Q: What does GGA-PBE give for MnCoNi₆ [C2/m] (+0.5% biaxial strain in the (001) plane)?
A: The total magnetic moment per atom is 1.09 μB/atom.

Task: estimate the LAK result for CoFe₂O₄ [Fd-3m] (remark: doubtful: the cell isn't fully relaxed).
Answer: total magnetic moment per atom 1.86 μB/atom
Experimentally, it has a saturation moment per atom of 0.529 μB (inverse spinel, extrapolated to 0 K).

Q: What does PW91 give for Cu2CdSnO4 [P-3m1] (+1.5% biaxial strain in the (0001) plane, other dimensions held)?
A: The total magnetic moment per atom is 0.00 μB/atom.

Q: What does GGA-PBE give for TmCuAs₂ [P4/nmm] (remark: not the ground state)?
A: The total magnetic moment per atom is 0.37 μB/atom.

Q: What does PW91 give for Sc2MnS4Cl2 [I4/mmm] (+2.25% shear strain between [110] and [001])?
A: The total magnetic moment per atom is 0.33 μB/atom.

Task: estimate the GGA-PBEsol result for MnGa2Se4 [I-42m].
Answer: total magnetic moment per atom 0.00 μB/atom

Q: What does DFT-LDA give for CrZrCN [R3m] (-1.5% biaxial strain in the (0001) plane) (remark: not the ground state)?
A: The total magnetic moment per atom is 0.46 μB/atom.

Task: estimate the SCAN result for Co₂Ge [Pnma].
Answer: total magnetic moment per atom 0.57 μB/atom

Q: What does HSE give for CrTiNbN₃ [P-3m1]?
A: The total magnetic moment per atom is 0.37 μB/atom.

Task: estimate the GGA-PBEsol result for CoPd [P-6m2] (-2.4% uniaxial strain along [11-20]).
Answer: total magnetic moment per atom 1.10 μB/atom
In experiments on unstrained CoPd (phase not stated), the saturation moment per atom is 1.16 μB.

Q: What does rev-vdW-DF2 give for TiMo₂ReS₈ [P-6m2]?
A: The total magnetic moment per atom is 0.05 μB/atom.

Task: estimate the GGA-PBE result for TaCo₂As₁₂ [C2/c].
Answer: total magnetic moment per atom 0.00 μB/atom